Crystal; Functional; Remark; Result
silicon boron oxynitride glass (B/(Si+B) = 0.09, N/(N+O) = 0.3); r2SCAN with HSE06's shift; a learned potential made the glass; "calculated Tauc gap 5.93 eV; refractive index at 633 nm 1.635"
amorphous In65Zn18Si17 oxide; DFT (r2SCAN); a learned potential made the glass; static dielectric constant 13.1
silicon boron calcium oxynitride glass (B/(Si+B+Ca) = 0.23, Ca/(Si+B+Ca) = 0.07, N/(N+O) = 0.19); r2SCAN with HSE06's shift; a learned potential made the glass; "calculated Tauc gap 5.91 eV; refractive index at 633 nm 1.584"
amorphous Ta50Al36Ti14 oxide; r2SCAN+rVV10; a learned potential made the glass; "density 5.993 g/cm³; Young's modulus 112 GPa; mean coordination of the cations 5.29; mean bond length 1.911 Å; formation energy -3.10 eV/atom"
Hf0.83Al0.17O1.92 glass; r2SCAN+rVV10; a learned potential made the glass; "density 8.753 g/cm³; Young's modulus 169 GPa; mean coordination of the cations 6.17; mean bond length 2.068 Å; formation energy -3.66 eV/atom"
amorphous Hf74Al26 oxide; r2SCAN with HSE06's shift; a learned potential made the glass; "calculated Tauc gap 5.50 eV; refractive index at 633 nm 2.014"
La0.49Ti0.32Nb0.19O1.85 glass; r2SCAN with HSE06's shift; a learned potential made the glass; "calculated Tauc gap 4.60 eV; refractive index at 633 nm 2.145"
Se0.42As0.27Ge0.22Te0.09 glass; r2SCAN with HSE06's shift; a learned potential made the glass; refractive index at 1550 nm 3.101
Se0.48Ge0.31S0.21 glass; DFT (r2SCAN); a learned potential made the glass; static dielectric constant 8.00
Ti0.52La0.36Al0.12O1.76 glass; r2SCAN+rVV10; a learned potential made the glass; "density 4.878 g/cm³; Young's modulus 97.1 GPa; mean coordination of the cations 6.09; mean bond length 2.183 Å; formation energy -3.51 eV/atom"
Se0.45As0.19Si0.18Te0.18 glass; r2SCAN with HSE06's shift; "a learned potential made the glass; this method failed a lab check: Tauc gap, between like materials"; calculated Tauc gap 1.49 eV
Se0.69Sb0.19Ge0.12 glass; hybrid DFT (HSE06); a learned potential made the glass; calculated gap without tail states 2.19 eV
Al0.71Si0.15Ca0.14O1.5 glass; r2SCAN with HSE06's shift; a learned potential made the glass; "calculated Tauc gap 5.83 eV; refractive index at 633 nm 1.646"
Sb0.6Te0.29Sn0.06Se0.05 glass; r2SCAN with HSE06's shift; "a learned potential made the glass; this method failed a lab check: Tauc gap, between like materials"; calculated Tauc gap 0.247 eV
Si0.72K0.28O1.58 glass; DFT (r2SCAN); a learned potential made the glass; static dielectric constant 5.15
aluminum hafnium silicon oxynitride glass (Hf/(Al+Hf+Si) = 0.24, Si/(Al+Hf+Si) = 0.21, N/(N+O) = 0.28); r2SCAN+rVV10; a learned potential made the glass; "density 4.841 g/cm³; Young's modulus 148 GPa; mean coordination of the cations 4.64; mean bond length 1.895 Å; formation energy -2.68 eV/atom"